Q: What does DFT (LDA) give for MoPt2-type VPt2(001) (slab thickness = 16.9 Å) (remark: doubtful: it includes the strain energy of another functional's geometry)?
A: The surface energy per unit area is 2.86 J/m².

Task: estimate the EAM (force field) result for CuAl3(110) [P4/mmm, no. 123] (slab thickness = 9.8 Å).
Answer: surface energy per unit area 1.13 J/m²

Q: What does DFT-PBEsol give for the (110) surface of B2 HfRu [Pm-3m] (13.6 Å film)?
A: The surface energy per unit area is 2.57 J/m².

Task: estimate the EAM (force field) result for the (11-20) surface of L11 PtCu [R-3m] (8.2 Å film).
Answer: surface energy per unit area 2.61 J/m²